At the rev-vdW-DF2 level, the step in which adsorbed Al(C<sub>2</sub>H<sub>5</sub>)<sub>2</sub> and adsorbed CuI react to give adsorbed Al(C<sub>2</sub>H<sub>5</sub>)<sub>2</sub>I and adsorbed Cu on Al-terminated θ-CuAl<sub>2</sub>(001) shows a r(Cu···I) of the scissile bond in the transition structure of 4.23 Å, a d<sub>TS</sub>(Al-I), forming bond of 3.55 Å, a ν<sub>imag</sub> of the transition state (magnitude, slab frozen) of 18 cm⁻¹, a Q<sub>ads</sub>^TS (Bader, net) of -1.37 e and a zero-point vibrational energy correction to the forward reaction barrier of 0.01 eV.